Simulation summary

NbCoMo4 [No. 35], +2.4% biaxial strain in the (001) plane | HISS | theoretical electronic band gap 0.00 eV
InAlGaP2Sb [Cm] | HSE | theoretical electronic band gap 0.28 eV
ZrNbAl [No. 139] | HSE12s | theoretical electronic band gap 0.00 eV
InGa6P7 [No. 160], +2% biaxial strain in the (0001) plane | r²SCAN | theoretical electronic band gap 1.32 eV